Computed values

We ran DFT (LDA) on Ba2SrO3 (space group Immm) and found that its G_VRH is 49.51 GPa, its Hill-averaged Young's modulus is 125.8 GPa, its Poisson's ratio (Voigt–Reuss–Hill average) is 0.271, its polycrystalline P-wave velocity is 5.124 km/s, its v_t (polycrystal) is 2.874 km/s and its Debye temperature from elastic constants is 357.2 K.
When Sc7Co2S2 (space group Imm2) is calculated with PET-OMat-S (machine-learned potential), the G_VRH is 42.49 GPa, the Hill-averaged Young's modulus is 108.6 GPa, the Poisson's ratio (Voigt–Reuss–Hill average) is 0.278, the polycrystalline P-wave velocity is 5.853 km/s, the v_t (polycrystal) is 3.244 km/s and the Debye temperature from elastic constants is 406.3 K.
We ran DFT (r2SCAN) on rock-salt UBi (remark: doubtful) and found that its G_VRH is 27.92 GPa, its Hill-averaged Young's modulus is 71.01 GPa, its single-crystal elastic constant C11 is 140.9 GPa, its single-crystal elastic constant C12 is 7.23 GPa, its single-crystal elastic constant C44 is 14.12 GPa and its Poisson's ratio (Voigt–Reuss–Hill average) is 0.272.
We ran PET-OMat-S (machine-learned potential) on NiAgRuCu2Al5 (space group Cm) and found that its G_VRH is 49.37 GPa, its Hill-averaged Young's modulus is 130.2 GPa, its maximum zone-centre vibrational frequency of the computational cell is 395.2 cm-1, its Poisson's ratio (Voigt–Reuss–Hill average) is 0.318, its polycrystalline P-wave velocity is 5.561 km/s and its v_t (polycrystal) is 2.871 km/s.
We ran PET-MAD-S 1.6 (machine-learned potential) on MgLaAu4Zn2 (space group R-3m) and found that its G_VRH is 23.07 GPa, its Hill-averaged Young's modulus is 63.32 GPa, its single-crystal elastic constant C11 is 136.9 GPa, its single-crystal elastic constant C12 is 70.54 GPa, its single-crystal elastic constant C13 is 60.88 GPa and its single-crystal elastic constant C33 is 100.2 GPa.
When zinc-blende BeSe is calculated with DFT (r2SCAN), the G_VRH is 56.35 GPa, the Hill-averaged Young's modulus is 137.0 GPa, the single-crystal elastic constant C11 is 134.5 GPa, the single-crystal elastic constant C12 is 53.07 GPa, the single-crystal elastic constant C44 is 70.05 GPa and the Poisson's ratio (Voigt–Reuss–Hill average) is 0.215.
We ran SevenNet-0 (machine-learned potential) on Ba2SrCaP2O (space group Immm) and found that its G_VRH is 21.49 GPa, its Hill-averaged Young's modulus is 55.92 GPa, its maximum zone-centre vibrational frequency of the computational cell is 309.1 cm-1, its ΔE_mix vs. I4/mmm Ba2Sr2P2O and I4/mmm Ba2Ca2P2O is 10.64 meV per atom, its Poisson's ratio (Voigt–Reuss–Hill average) is 0.301 and its polycrystalline P-wave velocity is 4.255 km/s.
When FePdPt3 (space group P-1) is calculated with EAM (force field), the G_VRH is 70.96 GPa, the Hill-averaged Young's modulus is 195.7 GPa, the maximum zone-centre vibrational frequency of the computational cell is 224.6 cm-1, the Poisson's ratio (Voigt–Reuss–Hill average) is 0.379, the polycrystalline P-wave velocity is 4.537 km/s and the v_t (polycrystal) is 2.002 km/s.
We ran PET-OMAD-S+D3(BJ) (machine-learned potential) on Cs2BaCdAs2 (space group P-4m2) and found that its G_VRH is 9.56 GPa, its Hill-averaged Young's modulus is 25.40 GPa, its single-crystal elastic constant C11 is 37.19 GPa, its single-crystal elastic constant C12 is 22.54 GPa, its single-crystal elastic constant C13 is 15.91 GPa and its single-crystal elastic constant C33 is 39.83 GPa.
When chalcopyrite AgInSe2 (space group I-42d) is calculated with SOGGA, the G_VRH is 13.94 GPa, the Hill-averaged Young's modulus is 38.61 GPa, the single-crystal elastic constant C11 is 67.06 GPa, the single-crystal elastic constant C12 is 50.80 GPa, the single-crystal elastic constant C13 is 50.29 GPa and the single-crystal elastic constant C33 is 65.83 GPa.
We ran SevenNet-0 (machine-learned potential) on Hf2Zr4Sn2Ge (space group Amm2) and found that its G_VRH is 20.03 GPa, its Hill-averaged Young's modulus is 56.47 GPa, its maximum zone-centre vibrational frequency of the computational cell is 224.8 cm-1, its ΔE_mix vs. P-62m Hf6Sn2Ge and P-62m Zr6Sn2Ge is -12.36 meV per atom, its Poisson's ratio (Voigt–Reuss–Hill average) is 0.410 and its polycrystalline P-wave velocity is 3.903 km/s.
We ran DFT-PBEsol on Sr2PdO4 (space group Pbam) and found that its G_VRH is 48.77 GPa, its Hill-averaged Young's modulus is 126.4 GPa, its Poisson's ratio (Voigt–Reuss–Hill average) is 0.296, its polycrystalline P-wave velocity is 5.345 km/s and its v_t (polycrystal) is 2.877 km/s.
We ran PET-OMat-S (machine-learned potential) on Zr2Ti3Ni2 (space group C2/m) and found that its G_VRH is 23.88 GPa, its Hill-averaged Young's modulus is 66.97 GPa, its Poisson's ratio (Voigt–Reuss–Hill average) is 0.403, its polycrystalline P-wave velocity is 4.887 km/s, its v_t (polycrystal) is 1.974 km/s and its Debye temperature from elastic constants is 258.0 K.
When MgLaAgSi2 (space group I-4m2) is calculated with PET-OMAD-S (machine-learned potential), the G_VRH is 42.58 GPa, the Hill-averaged Young's modulus is 108.4 GPa, the single-crystal elastic constant C11 is 133.0 GPa, the single-crystal elastic constant C12 is 48.04 GPa, the single-crystal elastic constant C13 is 56.57 GPa and the single-crystal elastic constant C33 is 127.2 GPa.
When Nb8Sn3AuC4 (space group Imm2) is calculated with PET-OMat-S (machine-learned potential), the G_VRH is 81.82 GPa, the Hill-averaged Young's modulus is 210.5 GPa, the maximum zone-centre vibrational frequency of the computational cell is 627.9 cm-1, the ΔE_mix vs. P63/mmc Nb2AuC and P63/mmc Nb2SnC is -15.76 meV per atom, the Poisson's ratio (Voigt–Reuss–Hill average) is 0.286 and the polycrystalline P-wave velocity is 5.577 km/s.
We ran PET-MAD-S 1.6 (machine-learned potential) on AgCd2AlS4 (space group I-42m) and found that its G_VRH is 18.50 GPa, its Hill-averaged Young's modulus is 50.51 GPa, its single-crystal elastic constant C11 is 79.97 GPa, its single-crystal elastic constant C12 is 54.94 GPa, its single-crystal elastic constant C13 is 55.42 GPa and its single-crystal elastic constant C33 is 71.75 GPa.
We ran PET-OMat-S (machine-learned potential) on Fe7Si (space group I4/mmm) and found that its G_VRH is 82.93 GPa, its Hill-averaged Young's modulus is 211.3 GPa, its single-crystal elastic constant C11 is 289.1 GPa, its single-crystal elastic constant C12 is 47.63 GPa, its single-crystal elastic constant C13 is 126.7 GPa and its single-crystal elastic constant C33 is 223.6 GPa.
We ran PET-MAD-S 1.6 (machine-learned potential) on IrSn4 (space group P4/nbm) and found that its G_VRH is 39.28 GPa, its Hill-averaged Young's modulus is 98.26 GPa, its single-crystal elastic constant C11 is 127.1 GPa, its single-crystal elastic constant C12 is 43.39 GPa, its single-crystal elastic constant C13 is 40.14 GPa and its single-crystal elastic constant C33 is 95.68 GPa.
When Ce4TeSe3F4 (space group I4mm) is calculated with SevenNet-0 (machine-learned potential), the G_VRH is 27.15 GPa, the Hill-averaged Young's modulus is 70.48 GPa, the maximum zone-centre vibrational frequency of the computational cell is 246.6 cm-1, the ΔE_mix vs. P4/nmm CeTeF and P4/nmm CeSeF is 23.61 meV per atom, the Poisson's ratio (Voigt–Reuss–Hill average) is 0.298 and the polycrystalline P-wave velocity is 3.774 km/s.
When TaNb2Mo13 (space group P4/mmm) is calculated with MACE-MPA-0 (machine-learned potential), the G_VRH is 106.2 GPa, the Hill-averaged Young's modulus is 285.2 GPa, the maximum zone-centre vibrational frequency of the computational cell is 250.1 cm-1, the ΔE_mix vs. Pm-3m Nb3Mo13 and Pm-3m Ta3Mo13 is 0.254 meV per atom, the Poisson's ratio (Voigt–Reuss–Hill average) is 0.343 and the polycrystalline P-wave velocity is 6.544 km/s.
We ran MACE-MPA-0 (machine-learned potential) on V5W3 (space group Cmmm) and found that its G_VRH is 76.07 GPa, its Hill-averaged Young's modulus is 207.4 GPa, its Poisson's ratio (Voigt–Reuss–Hill average) is 0.363, its polycrystalline P-wave velocity is 5.551 km/s, its v_t (polycrystal) is 2.572 km/s and its Debye temperature from elastic constants is 353.3 K.
We ran PET-OMat-S (machine-learned potential) on Nb3VAs4Te4 (space group C2) and found that its G_VRH is 59.45 GPa, its Hill-averaged Young's modulus is 144.2 GPa, its maximum zone-centre vibrational frequency of the computational cell is 259.9 cm-1, its ΔE_mix vs. Immm NbAsTe and Immm VAsTe is 7.855 meV per atom, its Poisson's ratio (Voigt–Reuss–Hill average) is 0.213 and its polycrystalline P-wave velocity is 4.619 km/s.
When Hf3NbN4 (space group R-3m) is calculated with PET-OMat-S (machine-learned potential), the G_VRH is 131.9 GPa, the Hill-averaged Young's modulus is 338.6 GPa, the single-crystal elastic constant C11 is 426.2 GPa, the single-crystal elastic constant C12 is 162.2 GPa, the single-crystal elastic constant C13 is 196.3 GPa and the single-crystal elastic constant C33 is 380.6 GPa.
We ran PET-MAD-S 1.6+D3(BJ) (machine-learned potential) on Hf3TiS5Se3 (space group Cm) and found that its G_VRH is 23.12 GPa, its Hill-averaged Young's modulus is 56.99 GPa and its Poisson's ratio (Voigt–Reuss–Hill average) is 0.233.
We ran PET-OMat-S (machine-learned potential) on Pt3Bi4Te2 (space group P31m) and found that its G_VRH is 12.02 GPa, its Hill-averaged Young's modulus is 31.36 GPa, its single-crystal elastic constant C11 is 54.35 GPa, its single-crystal elastic constant C12 is 17.27 GPa, its single-crystal elastic constant C13 is 20.64 GPa and its single-crystal elastic constant C33 is 27.28 GPa.
We ran SevenNet-0 (machine-learned potential) on Mg5Pd (space group P4/mmm) and found that its G_VRH is 13.71 GPa, its Hill-averaged Young's modulus is 37.58 GPa, its single-crystal elastic constant C11 is 69.48 GPa, its single-crystal elastic constant C12 is 40.20 GPa, its single-crystal elastic constant C13 is 42.26 GPa and its single-crystal elastic constant C33 is 52.71 GPa.
We ran MACE-MPA-0 (machine-learned potential) on LiCd2GaSeS3 (space group Cm) and found that its G_VRH is 17.39 GPa, its Hill-averaged Young's modulus is 45.84 GPa, its maximum zone-centre vibrational frequency of the computational cell is 323.1 cm-1, its ΔE_mix vs. I-42m LiCd2GaS4 and I-42m LiCd2GaSe4 is 3.865 meV per atom, its Poisson's ratio (Voigt–Reuss–Hill average) is 0.318 and its polycrystalline P-wave velocity is 3.999 km/s.
We ran SevenNet-0 (machine-learned potential) on Pt5Cu3 (space group R-3m) and found that its G_VRH is 49.22 GPa, its Hill-averaged Young's modulus is 136.7 GPa, its single-crystal elastic constant C11 is 287.4 GPa, its single-crystal elastic constant C12 is 178.2 GPa, its single-crystal elastic constant C13 is 154.3 GPa and its single-crystal elastic constant C33 is 285.4 GPa.
When NiAuSn8Sb10 (space group Cmmm) is calculated with PET-OMat-S (machine-learned potential), the G_VRH is 15.49 GPa, the Hill-averaged Young's modulus is 42.22 GPa, the maximum zone-centre vibrational frequency of the computational cell is 233.7 cm-1, the Poisson's ratio (Voigt–Reuss–Hill average) is 0.363, the polycrystalline P-wave velocity is 3.162 km/s and the v_t (polycrystal) is 1.466 km/s.
We ran SevenNet-0 (machine-learned potential) on Hf6MnZn5 (space group Immm) and found that its G_VRH is 13.15 GPa, its Hill-averaged Young's modulus is 38.04 GPa, its maximum zone-centre vibrational frequency of the computational cell is 157.4 cm-1, its Poisson's ratio (Voigt–Reuss–Hill average) is 0.447, its polycrystalline P-wave velocity is 3.462 km/s and its v_t (polycrystal) is 1.077 km/s.
We ran PET-OMat-S (machine-learned potential) on Rb3K3Cd6As5P (space group P31m) and found that its G_VRH is 16.03 GPa, its Hill-averaged Young's modulus is 39.59 GPa, its maximum zone-centre vibrational frequency of the computational cell is 269.7 cm-1, its ΔE_mix vs. P-3m1 RbKCd2P2 and P-3m1 RbKCd2As2 is 1.022 meV per atom, its Poisson's ratio (Voigt–Reuss–Hill average) is 0.235 and its polycrystalline P-wave velocity is 3.335 km/s.
When Zr4Pd3PtIn8 (space group I4/mmm) is calculated with PET-OMat-S (machine-learned potential), the G_VRH is 36.83 GPa, the Hill-averaged Young's modulus is 98.72 GPa, the maximum zone-centre vibrational frequency of the computational cell is 185.0 cm-1, the ΔE_mix vs. P4/mmm ZrPdIn2 and P4/mmm ZrPtIn2 is -3.524 meV per atom, the Poisson's ratio (Voigt–Reuss–Hill average) is 0.340 and the polycrystalline P-wave velocity is 4.044 km/s.